1. SnSi3C4 (space group P-43m), +1% uniaxial strain along [111]: DFT (PBEsol) mean atomic volume 11.7 Å3/atom
2. Al3FeCo2Ni2 (space group #107): DFT (PBEsol) mean atomic volume 11.4 Å3/atom